DFT results

Ti4Nb3Ge4 in Immm / DFT (PBEsol) / formation energy per atom -0.46 eV per atom
Co4CuNi2Pt in P4mm / vdW-DF-cx (remark: doubtful: it includes the strain energy of another functional's geometry) / formation energy per atom 0.08 eV per atom
AlB4As5 in Imm2 / hybrid DFT (HSE06) (remark: doubtful: it includes the strain energy of another functional's geometry) / formation energy per atom -0.10 eV per atom
CuAu2La2 in C2/m / DFT (PBEsol) / formation energy per atom -0.61 eV per atom